Within TM, SiGe7 in Cm (remark: doubtful: it includes the strain energy of another functional's geometry) is found to have a mixing energy relative to Si and Ge in the P63/mmc structure of 5.775 meV/atom.